Calculated properties

r²SCAN+U predicts that Sr2FeNpO6 [P21/c, monoclinic] has an average electron effective mass of 8.50 mₑ.
DFT (r2SCAN) gives Cu2CdSiSe2S2 [C2, monoclinic] an average electron effective mass of 0.18 mₑ.
DFT (r2SCAN) gives Ba5Bi2O9(O2) [C2] an average electron effective mass of 1.10 mₑ.
r²SCAN+U+rVV10 predicts that CoSeO3·H2O [P21/c, monoclinic] has an average electron effective mass of 35.00 mₑ.
r²SCAN+U predicts that Li3Cr2(PO4)2F2 [P-1, triclinic] has an average electron effective mass of 5.40 mₑ.
DFT (r2SCAN) predicts that Na2Al2SnS6 [C2/m, monoclinic] has an average electron effective mass of 0.84 mₑ.
r²SCAN+rVV10 predicts that C28H10F10 [P-1, triclinic] has an average electron effective mass of 6.20 mₑ.
r²SCAN+rVV10 gives Fr2AgPuBr6 [Fm-3m, cubic] an average electron effective mass of 9.00 mₑ.
DFT (r2SCAN) gives Na6AlF12 [R-3] an average electron effective mass of 3.80 mₑ.
DFT (r2SCAN) gives potassium tetrathionate [Cc, monoclinic] an average electron effective mass of 10.00 mₑ.
DFT (r2SCAN) predicts that KNa2NpF6 [R3, rhombohedral] has an average electron effective mass of 2.30 mₑ.
DFT (r2SCAN) gives EuMgRuH6 [F-43m, cubic] an average electron effective mass of 0.71 mₑ.
r²SCAN+U gives Ba2Ni3Fe8Sb2O22 [C2/m, monoclinic] an average electron effective mass of 3.40 mₑ.
r²SCAN+rVV10 predicts that TlAgHg2Cl8 [P-1, triclinic] has an average electron effective mass of 0.90 mₑ.
r²SCAN+rVV10 predicts that Cs4Al2S5 [P-1, triclinic] has an average electron effective mass of 0.57 mₑ.
r²SCAN+U predicts that Li5NiMn2O8 [C2/m, monoclinic] has an average electron effective mass of 2.70 mₑ.
r²SCAN+rVV10 predicts that AgCN4H4 [P-1, triclinic] has an average electron effective mass of 1.50 mₑ.
DFT (r2SCAN) gives Rb2LaPrO4 [P2/m, monoclinic] an average electron effective mass of 0.69 mₑ.
r²SCAN+U gives RaNiF4 [Cmc21, orthorhombic] an average electron effective mass of 11.00 mₑ.
r²SCAN+rVV10 predicts that lanthanum sesquichloride [C2/m, monoclinic] has an average electron effective mass of 2.40 mₑ.
DFT (r2SCAN) gives BaCuZnF7 [P21/c] an average electron effective mass of 25.00 mₑ.
DFT (r2SCAN) predicts that K2AgAlH6 [I4/mmm, tetragonal] has an average electron effective mass of 1.20 mₑ.
DFT (r2SCAN) predicts that Cs3KOs2O8 [P-3m1, trigonal] has an average electron effective mass of 5.90 mₑ.
r²SCAN+rVV10 gives rubidium tetrathiophosphate [Pnma, orthorhombic] an average electron effective mass of 1.30 mₑ.
r²SCAN+rVV10 predicts that CmHI2 [R3m, rhombohedral] has an average electron effective mass of 42.00 mₑ.
DFT (r2SCAN) gives FrBrF2 [R-3m, rhombohedral] an average electron effective mass of 1.20 mₑ.
r²SCAN+U+rVV10 gives TiBr2Cl [Amm2, orthorhombic] an average electron effective mass of 8.60 mₑ.
r²SCAN+rVV10 predicts that Ag3InZrTe4 [P-43m, cubic] has an average electron effective mass of 0.84 mₑ.
r²SCAN+rVV10 gives CsBiIn2Cl6 [R3, rhombohedral] an average electron effective mass of 1.70 mₑ.
r²SCAN+U gives Ag2NiF8 [P21/c] an average electron effective mass of 1.60 mₑ.
r²SCAN+rVV10 gives calcium tartrate [C2/c, monoclinic] an average electron effective mass of 7.30 mₑ.
r²SCAN+rVV10 gives (H3O)CF3SO3 [P21/c, monoclinic] an average electron effective mass of 1.20 mₑ.